First-principles data

At the OFR2 level, the (110) facet of tetragonal Ta3Ni2 (I4/mmm, #139) (8.9 Å film) (remark: doubtful: it includes the strain energy of another functional's geometry) shows a surface energy γ of 2.58 J/m^2.
At the PBEsol level, the (110) facet of monoclinic Pd4AuSn (C2/m, #12) (10.7 Å film) shows a surface energy γ of 1.66 J/m^2.
At the HSE06 level, the (11-20) facet of trigonal TaNb2VN4 (P3m1, #156) (4.3 Å film) (remark: doubtful: it includes the strain energy of another functional's geometry) shows a surface energy γ of 3.36 J/m^2.
According to MACE-MPA-0+D3(BJ) (machine-learned potential), the (100) facet of orthorhombic CuBiS2 (Fdd2, #43) (7.6 Å film) has a surface energy γ of 0.48 J/m^2.
At the HSEsol level, the (010) facet of monoclinic Ba2CN2Br2 (C2/m, #12) (4.6 Å film) (remark: doubtful: it includes the strain energy of another functional's geometry) shows a surface energy γ of 0.31 J/m^2.
According to BEEF-vdW, the (010) facet of monoclinic WGeAs (C2/m, #12) (9.8 Å film) (remark: doubtful: it includes the strain energy of another functional's geometry) has a surface energy γ of 1.69 J/m^2.
According to r2SCAN, the (110) surface of Cs2KRhF6 (Fm-3m) (12.7 Å film) has a surface energy γ of 0.40 J/m^2.
At the PBEsol level, the (100) facet of tetragonal rubidium calcium trichloride (RbCaCl3) (P4/mbm, #127) (7.4 Å film) shows a surface energy γ of 0.24 J/m^2.
According to r2SCAN, the (110) facet of tetragonal TiNbPdZn (P4mm, #99) (7.9 Å film) has a surface energy γ of 1.85 J/m^2.
According to r2SCAN, the (110) facet of tetragonal Pb4CdS5 (I4, #79) (6.5 Å film) has a surface energy γ of 0.23 J/m^2.
According to HISS, the (100) facet of orthorhombic SrZn3 (Pmmn, #59) (8.6 Å film) (remark: doubtful: it includes the strain energy of another functional's geometry) has a surface energy γ of 0.81 J/m^2.
According to r2SCAN+SOC, the (001) facet of orthorhombic indium(II) bromide (InBr2) (Pnna, #52) (5.2 Å film) (remark: doubtful: it includes the strain energy of another functional's geometry) has a surface energy γ of 0.05 J/m^2.
At the LDA level, the (10-10) surface of YAuIn (P-62m) (6.6 Å film) (remark: doubtful: it includes the strain energy of another functional's geometry) shows a surface energy γ of 1.67 J/m^2.
At the PET-MAD-S 1.6 (machine-learned potential) level, the (110) facet of cubic Cs2KIrH6 (Fm-3m, #225) (6.2 Å film) shows a surface energy γ of 0.30 J/m^2.
According to HISS, the (11-20) facet of hexagonal CaPtP (P-6m2, #187) (16.1 Å film) (remark: doubtful: it includes the strain energy of another functional's geometry) has a surface energy γ of 1.21 J/m^2.
At the r2SCAN level, the (100) facet of tetragonal SrAgTeF (P4/nmm, #129) (8.6 Å film) shows a surface energy γ of 0.56 J/m^2.